{"formula": "HgSnBi2 intermetallic", "sg": "No. 225", "case": "(110) slab, 5.4 Å thick layer", "xc": "r²SCAN", "remark": "doubtful", "work function Φ [eV]": 4.11}
{"formula": "AgAl intermetallic", "sg": "No. 123", "case": "(100) slab, 12.8 Å thick layer", "xc": "r²SCAN+SOC", "work function Φ [eV]": 4.14}
{"formula": "CoAl2Si2 (cobalt aluminum silicide)", "sg": "No. 12", "case": "(010) slab, 3.7 Å thick layer", "xc": "HISS", "work function Φ [eV]": 4.66}
{"formula": "Bi1 C1 Hf2", "sg": "No. 194", "case": "(11-20) slab, 3.4 Å thick layer", "xc": "HSE", "work function Φ [eV]": 4.30}
{"formula": "HfAuCuIn intermetallic", "case": "(110)-oriented slab, ~9 Å thick, outermost Cu replaced by Zn", "xc": "r²SCAN", "work function Φ [eV]": 4.36}
{"formula": "BeCu", "sg": "Pm-3m", "case": "(110) surface, 3.8 Å film", "xc": "TM", "work function Φ [eV]": 4.98}
{"formula": "Ca3Ag2Zn intermetallic", "sg": "No. 123", "case": "(110) slab, 7.7 Å thick layer", "xc": "GGA-PBEsol", "work function Φ [eV]": 3.03}
{"formula": "C1 Hf2 N2 V1", "sg": "No. 156", "case": "(11-20) slab, 4.7 Å thick layer", "xc": "r²SCAN", "work function Φ [eV]": 3.25}
{"formula": "Ru3Ga2Al intermetallic", "sg": "No. 65", "case": "(100) slab, 6.3 Å thick layer", "xc": "r²SCAN", "work function Φ [eV]": 4.71}
{"formula": "Ti2CrZn", "sg": "P4/mmm", "case": "(110) surface, 6.5 Å film", "xc": "r²SCAN+rVV10", "work function Φ [eV]": 4.47}
{"formula": "Zr3CoGe2 (zirconium cobalt germanide)", "sg": "No. 62", "case": "(100) slab, 10.6 Å thick layer", "xc": "GGA-PBEsol", "work function Φ [eV]": 4.06}
{"formula": "C2 Hf1 N2 Nb3", "sg": "No. 8", "case": "(010) slab, 7.7 Å thick layer", "xc": "r²SCAN+SOC", "work function Φ [eV]": 4.03}